Crystal & Space group & Case & Functional & Distance between Cr and its closest neighboring atom in the bulk [Å] & net charge on the chromium atom from Löwdin population analysis, in the bulk [e] \\
\hline
Ni & Fm$\bar{3}$m & substitutional Cr on the Ni site at the 1/2⟨110⟩ edge dislocation, 1/2⟨110⟩(111) slip system, dislocation line along ⟨112⟩, one defect every 8.7 Å along the dislocation & RPBE & 2.52 & 0.23 \\